DFT results

formula & symmetry & system & theory & remark & result & expt. \\
\hline
InGaN2 & R-3m & (11-20) surface, 9.4 Å film & LAK & doubtful: it includes the strain energy of another functional's geometry & specific surface energy 1.39 J/m² & - \\
B2 KCl & Pm-3m & (110) surface, 16.3 Å film & DFT-PBE & - & electron affinity 1.31 eV & KCl (Fm-3m): electron affinity 0.413 eV \\
Fe & Fm-3m & (111) surface, 5.9 Å film & EAM (force field) & - & specific surface energy 1.43 J/m² & Fe (δ, Im-3m): mean surface energy 1.91 J/m² (at melting point, in argon, zero creep) \\
Th2Se3S3 & Pm & - & rVV10 & - & formation energy from the elements -1.50 eV atom⁻¹ & - \\
InScAl$_2$O$_6$ (001) surface & P2$_1$/c, #14 & film thickness 7.7 Å & PBEsol0 & - & electron affinity 3.95 eV & - \\
anti-Ruddlesden-Popper Sr$_4$Sb$_2$O & - & - & DFT-PBEsol & - & unit-cell edge length a 4.938 angstrom; unit-cell parameter c 17.11 angstrom & - \\
pyrochlore Cd$_2$Sb$_2$O$_7$ & - & neutral O monovacancy (4-fold site), 44 atoms per supercell & DFT-PBEsol & - & calculated HOMO-LUMO gap 0.000 eV & - \\
ordered W$_{0.2}$Mo$_{0.8}$ (110) surface & I4/m, #87 & film thickness 14.8 Å & DFT-r2SCAN & - & density of states within about 0.2 eV of the Fermi energy 0.681 states/eV per atom & - \\
ZrSn$_2$SSe$_5$ & P3m1, #156 & Sn-site Al (site 2 of 2), 1 of 8 replaced & DFT (LDA) & doubtful: it includes the strain energy of another functional's geometry & substitution energy E$_{sub}$ -0.68 eV & - \\
1T-TiSe$_2$ & - & two-dimensional structure, layer count 5 & PBE+rVV10L & - & work function Φ 5.36 eV & - \\
wurtzite HgTe (11$\bar{2}$0) surface & - & film thickness 6.9 Å & DFT-PBEsol & - & E$_{vac}$ − E$_{VBM}$ 5.17 eV & HgTe (F-43m): ionisation energy 5.5 eV (photoelectric threshold) \\
MoGeSi & I4mm & (110) surface, 6.9 Å film & PBE+D2 & - & work function Φ 4.19 eV & - \\
Hf$_2$RuNi & Fm$\bar{3}$m, #225 & - & DFT-PBE & - & formation energy from the elements -0.55 eV atom⁻¹ & - \\
HfSnO$_4$ (110) surface & I4$_1$md, #109 & film thickness 7.2 Å & DFT-PBEsol & - & electron affinity 5.48 eV & - \\
KBiS$_2$ (11$\bar{2}$0) surface & R$\bar{3}$m, #166 & film thickness 12.3 Å & DFT-PBE & - & E$_{vac}$ − E$_{VBM}$ 4.43 eV & - \\
alpha-Sn & Fd$\bar{3}$m, #227 & substitutional Ge, 1 of 32 replaced & DFT-PBEsol & doubtful & substitution energy E$_{sub}$ 0.15 eV & - \\
CsRbSnI$_6$ & F$\bar{4}$3m, #216 & Sn-site Nb, 1 of 4 replaced & PBE0 & - & total spin moment per cell 1 Bohr magnetons; largest single-site spin moment (m$_{max}$) 0.097 Bohr magnetons & - \\
TiWSi$_4$ & F222, #22 & - & MACE-MPA-0 (machine-learned potential) & without LO-TO splitting & highest-frequency Γ mode without LO–TO splitting 391 1/cm & - \\
HfW$_2$CrN$_2$ & P4mm, #99 & - & PET-OMat-S (machine-learned potential) & - & V/N 12.0 Å^3/atom & - \\
Hg$_4$Zn$_2$Se$_3$Te$_3$ & Pm, #6 & - & DFT-PBEsol & - & formation energy from the elements -0.26 eV atom⁻¹ & - \\
alpha-Zr & P63/mmc & (0001) surface, 12.9 Å film & revPBE & - & density of states within about 0.2 eV of the Fermi energy 1.298 states/eV per atom & - \\
GeSi$_5$ (100) surface & Imm2, #44 & H-passivated thin film, t = 7.8 Å & DFT (LDA) & doubtful: it includes the strain energy of another functional's geometry & surface energy referenced to the bulk and molecular H$_2$ 0.141 J/m² & - \\
Li2TaNbO6 & R-3 & - & DFT-PBE & - & harmonic average of the effective mass of holes over crystal directions 1.832 m_0; Hill shear modulus 98.51 GPa; isotropic Young's modulus in the Voigt–Reuss–Hill (VRH) scheme 240.4 GPa; elastic stiffness c11 264.5 GPa; elastic stiffness c12 50.39 GPa; elastic stiffness c13 97.88 GPa & - \\
GaAl$_2$P$_3$ (100) surface & I$\bar{4}$m2, #119 & film thickness 3.9 Å & PBE+D3 & - & electron affinity 3.47 eV & - \\
CoNiGeSi (100) surface & P2$_1$, #4 & film thickness 13.7 Å & WC & - & density of states within about 0.2 eV of the Fermi energy 0.552 states/eV per atom & - \\
Ba3SrNb2O9 & P-3m1 & K substituting for Ba (12-fold site), 1 in 6 & DFT-PBEsol & - & unit-cell edge length a 5.954 angstrom; unit-cell parameter c 7.533 angstrom; average bond length at the dopant site (12 nearest neighbors) 2.968 angstrom; lattice volume change on a per-atom basis -0.624 % & - \\
delta′-NbN (10$\bar{1}$0) surface & - & film thickness 10.2 Å & DFT-PBE & - & specific surface energy 2.27 J/m² & - \\
SnSi$_5$ (11$\bar{2}$0) surface & P3m1, #156 & H-passivated thin film, t = 6.0 Å & MACE-MPA-0 (machine-learned potential) & - & surface energy referenced to the bulk and molecular H$_2$ 0.046 J/m² & - \\
ordered Cd$_{0.5}$Zn$_{0.5}$S & R3m, #160 & Zn-site Al (site 2 of 2), 1 of 8 replaced & MACE-MPA-0 (machine-learned potential) & - & substitution energy E$_{sub}$ -0.15 eV & - \\
ordered InP$_{0.5}$As$_{0.5}$ (11$\bar{2}$0) surface & R3m, #160 & film thickness 8.5 Å & PBE+D3(BJ) & - & electron affinity 3.77 eV & - \\
IrCo & - & film with its surfaces parallel to the (001) planes, thickness ≈ 9 Å, indexed as {311} in the underlying cubic cell, Al substituted for the outermost Ir & DFT-PBEsol & - & spin polarization near the Fermi level -10.74 %; largest single-site spin moment (m$_{max}$) 0.768 Bohr magnetons & - \\
chalcopyrite AgGaS$_2$ & I$\bar{4}$2d, #122 & neutral Ag on the Ga site, 32-atom supercell, referenced to the pure elements & RPBE & doubtful: it includes the strain energy of another functional's geometry & defect formation enthalpy ΔH$_f$ 3.14 eV & - \\